HfW2N3 in P21/m by PBEsol (remark: without LO-TO splitting) -> highest phonon wavenumber at q = 0 (without LO–TO splitting) 672 cm⁻¹